Simulation summary

When BiAl3O6 (R3, no. 146) (fixed InAl3O6 cell) is calculated with DFT (PBE), the average nearest-neighbor distance is 1.909 Å and the mean distance d_avg of the 6 nearest atoms from the Bi site is 2.372 Å.
We ran DFT (PBE) on a 2D form of ScInNb2S4Se4 (+1% in-plane biaxial strain) and found that its average nearest-neighbor distance is 2.504 Å, its thickness d from the bottommost to the topmost atom is 3.098 Å, its smallest first-neighbour distance of sulfur is 2.347 Å and its largest S–ligand distance in the first coordination shell is 2.755 Å.
We ran DFT (PBE) on ordered LiCl0.5Br0.5 (R-3m, no. 166) (under +0.75% shear between [1-100] and [0001]) and found that its average nearest-neighbor distance is 2.634 Å, its smallest first-neighbour distance of chlorine is 2.609 Å and its largest Cl–ligand distance in the first coordination shell is 2.626 Å.
We ran DFT (PBE) on GaAl2PAs2 (I-4m2, no. 119) (+3% equibiaxial strain in (001), other strain components zero) and found that its average nearest-neighbor distance is 2.489 Å, its smallest first-neighbour distance of gallium is 2.528 Å and its largest Ga–ligand distance in the first coordination shell is 2.528 Å.
When Au2P3 (C2/m, no. 12) (under uniaxial strain of +4.5% in the [001] direction, other dimensions fixed) is calculated with r2SCAN meta-GGA, the average nearest-neighbor distance is 2.292 Å, the smallest first-neighbour distance of phosphorus is 2.235 Å and the largest P–ligand distance in the first coordination shell is 2.378 Å.
We ran r2SCAN meta-GGA on a 2D form of WReSe4 and found that its average nearest-neighbor distance is 2.522 Å, its thickness d from the bottommost to the topmost atom is 3.699 Å, its a is 3.303 Å, its length of lattice vector b is 5.882 Å and its mean distance d_avg of the 8 nearest atoms from the Re site is 2.609 Å.
We ran DFT (PBEsol) on SrFeCO2 (P4/mmm, no. 123) (+2.4% equibiaxial strain in (100), other strain components zero) and found that its average nearest-neighbor distance is 2.092 Å, its smallest first-neighbour distance of strontium is 2.721 Å and its largest Sr–ligand distance in the first coordination shell is 2.854 Å.
We ran DFT (PBE) on ZrO2 (P42/nmc) (-4.5% biaxial strain in the (100) plane, other dimensions held) and found that its average nearest-neighbor distance is 2.073 Å, its smallest first-neighbour distance of oxygen is 2.060 Å and its largest O–ligand distance in the first coordination shell is 2.100 Å.
When ordered Sb2Se0.5Te2.5 (C2/m, no. 12) (under uniaxial strain of -1.5% in the [100] direction, other dimensions fixed) is calculated with DFT-LDA, the average nearest-neighbor distance is 2.987 Å, the smallest first-neighbour distance of tellurium is 2.972 Å and the largest Te–ligand distance in the first coordination shell is 3.087 Å.
We ran PBE+D3(BJ) on ZrPb3S4Se4 (P3m1, no. 156) (fixed ZrSn3S4Se4 cell) and found that its average nearest-neighbor distance is 2.705 Å and its mean distance d_avg of the 6 nearest atoms from the Pb site is 2.747 Å.
We ran DFT (PBEsol) on Zn2ScAl3O8 (R-3m) (on the lattice of Zn2GaAl3O8) and found that its average nearest-neighbor distance is 1.920 Å and its mean distance d_avg of the 6 nearest atoms from the Sc site is 2.040 Å.
We ran DFT (PBE) on LuYCo4 (F-43m, no. 216) (under uniaxial strain of +2% in the [110] direction, other dimensions fixed) and found that its average nearest-neighbor distance is 2.656 Å, its smallest first-neighbour distance of yttrium is 2.945 Å and its largest Y–ligand distance in the first coordination shell is 3.111 Å.